DFT results

| Compound | Space group | Case | Theory | Mean electron mass [m_e] | observed |
|---|---|---|---|---|---|
| Nb2O5 | P-1 | at 12 GPa | rev-vdW-DF2 | 1.34 | Nb2O5 (phase not stated) at ambient pressure: electron mass = 3 m_e (density-of-states) |
| Cs2K4I5Br | Amm2 | [001], [010] shear strain component = +3.6% | HSE06 | 0.37 | - |
| TiGeO4 | Cmmm | on the lattice of ZrGeO4 | r2SCAN | 0.47 | - |
| CuAl3P2Te2 | P-4m2 | - | PBEsol+U+SOC | 0.40 | - |
| ZnS (zinc sulphide) | P3m1 | - | r2SCAN | 0.20 | ZnS (phase not stated): electron mass = 0.28 m_e (300 K) |
| LaAsO4 (lanthanum arsenate) | I41/amd | cell parameters taken from LaVO4 | EV93 | 0.83 | - |
| ZnAl2SnO6 | R3 | R3 order with 77% unlike pairs | PBEsol | 0.31 | - |
| Na2SeO4 (sodium selenate) | Cmcm | uniaxial strain ∥ [010]: +0.75% | LDA | 0.52 | - |